Simulation summary

crystal  symmetry  theory  remark  energy relative to the P4/mmm phase [meV/atom]
CrCo  P6̄m2  MS2  doubtful: it includes the strain energy of another functional's geometry  142.3
MgY₂Ag  Fm3̄m  AM05  doubtful: it includes the strain energy of another functional's geometry  44.61